Simulation summary

Nb4CrSi3 (I4/mcm), (101) surface, 10.9 Å film / PBEsol / surface energy σ 2.61 J/m2
monoclinic Ca₂CdO₅Sr₂ (Cm, no. 8) / r2SCAN / volume 15.0 Å³/atom
Y3NiAl3 (P-1), neutral Ni interstitial, 28-atom cell, from the pure elements / optB88-vdW (remark: doubtful: it includes the strain energy of another functional's geometry) / E_form -0.04 eV
MgAl2O4 (Cmcm), In substituting for Al, 1 in 12 / r2SCAN+D3(BJ)-ATM / calculated largest energy gap near the Fermi level 5.496 eV / calculated E_LUMO − E_HOMO 5.496 eV